Calculated properties

| Formula | Case | Theory | Remark | Shortest ruthenium-ruthenium bond from adsorbate to surface [angstrom] | Shortest N-Ru distance (adsorbate N, surface Ru) [angstrom] | Shortest C-Ru distance (adsorbate C, surface Ru) [angstrom] | Longest Ru-N bond length in the adsorbate [angstrom] | Longest C-N bond length in the adsorbate [angstrom] | d_C–C of the adsorbed species [angstrom] |
|---|---|---|---|---|---|---|---|---|---|
| Ru(Me-amd)2(CO)2 adsorbed on Ru(10-15) precovered with 5.9 O per nm² | 1.69 nm² cell, Me-amd: N,N'-dimethylacetamidinate | rev-vdW-DF2 | the layer rearranges into a higher form than its reference, and a lower one may exist; the search may have missed a lower arrangement of the layer | 2.79 | 2.04 | 2.01 | 2.33 | 1.48 | 1.50 |